DFT results

rigid-ion Morse (force field) run on Zn3MnO4 (Pm-3m) finished: compression modulus = 168 GPa